Computed values

- Sc5Al9Si4 (C2/m): PBE theoretical density 3.09 g/cm^3, signed distance to the hull of all other phases (positive above) 13 meV per atom, cohesive energy (E_coh) 4.36 eV/atom, total DOS at the Fermi energy 0.35 per eV per atom
- ThCr2Si2-type RbCo2Se2 (I4/mmm): r2SCAN theoretical density 5.48 g/cm^3, cohesive energy (E_coh) 3.65 eV/atom, total DOS at the Fermi energy 0.45 per eV per atom
- Cr2S3 (P6322): r2SCAN theoretical density 4.00 g/cm^3, signed distance to the hull of all other phases (positive above) 79 meV per atom, cohesive energy (E_coh) 4.13 eV/atom; vs experimental value: Cr2S3 (phase not stated): cohesive energy = 4.05 eV per atom (heats of formation); Cr2S3 (rhombohedral, R-3): density = 3.922 g/cm³ (x-ray)
- C3H3S2I (Cmcm): r²SCAN+D4 theoretical density 2.12 g/cm^3, signed distance to the hull of all other phases (positive above) 178 meV per atom